{"formula": "polar orthorhombic (Pca21) Hf0.5Zr0.5O2 with Bi on 12.5% of the cation sites and compensating vacancies on 3.12% of the O sites", "case": "stress-free, one quasi-random Hf14Zr14Bi4O62 cell, single domain, axis 1 the long one and 3 along the polarization as counted from fluorite", "xc": "DFT-PBEsol", "remark": "not checked against measurements", "elastic constant C11 [GPa]": 283, "elastic constant C22 [GPa]": 308, "elastic constant C33 [GPa]": 310, "elastic constant C23 [GPa]": 107, "elastic constant C13 [GPa]": 91, "elastic constant C12 [GPa]": 115}
{"formula": "HfO₂, polar orthorhombic Pca21 structure, O sublattice 1.56% vacant with no charge compensation", "case": "unstressed Hf₃₂O₆₃ supercell, single-domain, long axis labelled 1, positive 3 along the polarization relative to the fluorite parent phase", "xc": "DFT (LDA)", "remark": "not checked against measurements", "elastic constant C11 [GPa]": 427, "elastic constant C22 [GPa]": 410, "elastic constant C33 [GPa]": 385, "elastic constant C23 [GPa]": 137, "elastic constant C13 [GPa]": 134, "elastic constant C12 [GPa]": 174}
{"formula": "Mg-doped wurtzite ZnO with Mg on 25% of cation sites, confined to alternate (0001) planes", "case": "Zn₃₆Mg₁₂O₄₈ supercell, zero stress, monodomain", "xc": "DFT-HSE06", "remark": "not checked against measurements", "elastic constant C11 [GPa]": 211, "elastic constant C12 [GPa]": 116, "elastic constant C13 [GPa]": 101, "elastic constant C33 [GPa]": 203, "elastic constant C44 [GPa]": 46}
{"formula": "wurtzite Al0.75Sc0.25N with Ga on 8.33% of the cation sites", "case": "(0001) film at +1% biaxial strain, one quasi-random Al32Sc12Ga4N48 cell, single domain", "xc": "DFT (LDA)", "remark": "not checked against measurements", "elastic constant C11 [GPa]": 314, "elastic constant C12 [GPa]": 147, "elastic constant C13 [GPa]": 133, "elastic constant C33 [GPa]": 213, "elastic constant C44 [GPa]": 106}
{"formula": "polar orthorhombic (Pca21) Hf0.5Zr0.5O2 with Al on 6.25% of the cation sites, compensating vacancies on 1.56% of the O sites and uncompensated vacancies on 3.12% of the O sites", "case": "stress-free, one quasi-random Hf15Zr15Al2O61 cell, single domain, axis 1 the long one and 3 along the polarization as counted from fluorite", "xc": "r2SCAN+rVV10", "remark": "not checked against measurements", "elastic constant C11 [GPa]": 349, "elastic constant C22 [GPa]": 381, "elastic constant C33 [GPa]": 366, "elastic constant C23 [GPa]": 127, "elastic constant C13 [GPa]": 103, "elastic constant C12 [GPa]": 138}
{"formula": "polar orthorhombic (Pca21) Hf0.5Zr0.5O2 with Y on 6.25% of the cation sites and compensating vacancies on 1.56% of the O sites", "case": "(001) film at 0% biaxial strain, one quasi-random Hf15Zr15Y2O63 cell, single domain, axis 1 the long one and 3 along the polarization as counted from fluorite", "xc": "DFT-r2SCAN", "remark": "not checked against measurements", "elastic constant C11 [GPa]": 354, "elastic constant C22 [GPa]": 385, "elastic constant C33 [GPa]": 383, "elastic constant C23 [GPa]": 127, "elastic constant C13 [GPa]": 108, "elastic constant C12 [GPa]": 140}
{"formula": "Pca2₁ HfO₂ with 3.12% Ca on cation sites, compensated by vacancies on 1.56% of O sites", "case": "(111) film with εxx = εyy = -3% in the film plane, one quasirandom Hf₃₁CaO₆₃ supercell, monodomain, index 1 for the long axis, index 3 for the polarization direction relative to fluorite", "xc": "DFT (LDA)", "remark": "not checked against measurements", "elastic constant C11 [GPa]": 462, "elastic constant C22 [GPa]": 419, "elastic constant C33 [GPa]": 387, "elastic constant C23 [GPa]": 145, "elastic constant C13 [GPa]": 164, "elastic constant C12 [GPa]": 204}
{"formula": "wurtzite-structure GaN containing 8.33 at.% calcium and 8.33 at.% hafnium relative to total cations", "case": "(0001) film, 0% biaxial strain, one Ga₄₀Ca₄Hf₄N₄₈ SQS, single-domain", "xc": "DFT (LDA)", "remark": "not checked against measurements", "elastic constant C11 [GPa]": 301, "elastic constant C12 [GPa]": 137, "elastic constant C13 [GPa]": 113, "elastic constant C33 [GPa]": 301, "elastic constant C44 [GPa]": 79}
{"formula": "wz-AlN:Sc (50 at.% of cations) with Sc in unbroken [0001] columns", "case": "Al₂₄Sc₂₄N₄₈ supercell, zero stress, monodomain", "xc": "DFT-PBEsol", "elastic constant C11 [GPa]": 278, "elastic constant C12 [GPa]": 172, "elastic constant C13 [GPa]": 139, "elastic constant C33 [GPa]": 99, "elastic constant C44 [GPa]": 121}
{"formula": "Pca2₁ HfO₂ with 6.25% Y on cation sites, compensated by vacancies on 1.56% of O sites", "case": "(001) film with εxx = εyy = -1% in the film plane, one quasirandom Hf₃₀Y₂O₆₃ supercell, monodomain, index 1 for the long axis, index 3 for the polarization direction relative to fluorite", "xc": "DFT-r2SCAN", "remark": "not checked against measurements", "elastic constant C11 [GPa]": 409, "elastic constant C22 [GPa]": 404, "elastic constant C33 [GPa]": 412, "elastic constant C23 [GPa]": 139, "elastic constant C13 [GPa]": 126, "elastic constant C12 [GPa]": 170}
{"formula": "wz-GaN with a cation-site B concentration of 8.33%", "case": "(0001) film, +1% biaxial strain, one Ga₄₄B₄N₄₈ SQS, single-domain", "xc": "DFT-PBEsol", "remark": "not checked against measurements", "elastic constant C11 [GPa]": 345, "elastic constant C12 [GPa]": 116, "elastic constant C13 [GPa]": 93, "elastic constant C33 [GPa]": 379, "elastic constant C44 [GPa]": 99}
{"formula": "wurtzite-structure AlN containing 16.7 at.% magnesium and 8.33 at.% tantalum relative to total cations", "case": "(0001) film, +3% biaxial strain, one Al₃₆Mg₈Ta₄N₄₈ SQS, single-domain", "xc": "DFT-r2SCAN", "remark": "not checked against measurements", "elastic constant C11 [GPa]": 296, "elastic constant C12 [GPa]": 98, "elastic constant C13 [GPa]": 108, "elastic constant C33 [GPa]": 197, "elastic constant C44 [GPa]": 117}
{"formula": "polar orthorhombic HfO₂ whose cation sites are 12.5% Al and 6.25% Ti, with 3.12% of the O sites vacant to compensate", "case": "at zero stress, single quasirandom Hf₂₆Al₄Ti₂O₆₂ supercell without domain walls, tensor axes: 1 long axis, 3 along P (P = 0 in fluorite)", "xc": "DFT-PBEsol", "remark": "not checked against measurements; the polar phase is strongly distorted", "elastic constant C11 [GPa]": 253, "elastic constant C22 [GPa]": 359, "elastic constant C33 [GPa]": 339, "elastic constant C23 [GPa]": 117, "elastic constant C13 [GPa]": 62, "elastic constant C12 [GPa]": 112}
{"formula": "polar orthorhombic (Pca21) Hf0.5Zr0.5O2 with Lu on 12.5% of the cation sites and Nb on 12.5% of the cation sites", "case": "stress-free, one quasi-random Hf12Zr12Lu4Nb4O64 cell, single domain, axis 1 the long one and 3 along the polarization as counted from fluorite", "xc": "r2SCAN+rVV10", "remark": "not checked against measurements", "elastic constant C11 [GPa]": 356, "elastic constant C22 [GPa]": 381, "elastic constant C33 [GPa]": 369, "elastic constant C23 [GPa]": 123, "elastic constant C13 [GPa]": 102, "elastic constant C12 [GPa]": 135}
{"formula": "wurtzite-structure AlN containing 25 at.% beryllium and 25 at.% tin relative to total cations", "case": "unstressed single-domain crystal, disorder represented by a single Al₂₄Be₁₂Sn₁₂N₄₈ quasirandom cell", "xc": "DFT-PBEsol", "remark": "not checked against measurements", "elastic constant C11 [GPa]": 304, "elastic constant C12 [GPa]": 108, "elastic constant C13 [GPa]": 103, "elastic constant C33 [GPa]": 305, "elastic constant C44 [GPa]": 90}
{"formula": "wurtzite AlN with Nd on 16.7% of the cation sites", "case": "stress-free, one quasi-random Al40Nd8N48 cell, single domain", "xc": "DFT (LDA)", "remark": "not checked against measurements", "elastic constant C11 [GPa]": 295, "elastic constant C12 [GPa]": 138, "elastic constant C13 [GPa]": 114, "elastic constant C33 [GPa]": 299, "elastic constant C44 [GPa]": 81}